Crystal; Space group; System; Theory; Remark; Electron effective mass [m_e]
Ag3CuI4; R-3m, #166; -; GGA-PBE; doubtful: the gap is so narrow that the bands may be inverted; 0.27
InBN2; P3m1, #156; -; revPBE; -; 0.15
GaKO2; P63/mmc, #194; -; SCAN; -; 0.38
AsI3; R-3, #148; under 1.5 GPa; r²SCAN+D3(BJ); doubtful; 0.46
MgGe2HfO5; P3m1, #156; -; r²SCAN+rVV10; -; 0.67
Li2TeO3; Cc, #9; +0.5% biaxial strain parallel to (100); GGA-PBE; -; 0.92
ordered Mg0.5Zn0.5GeO3; R3, #146; in the MgZnSn2O6 lattice; r²SCAN; -; 0.25
Al5InGa2Sb2As6; Pm; +2% uniaxial strain along [010], other dimensions held; r²SCAN+rVV10; doubtful; 0.10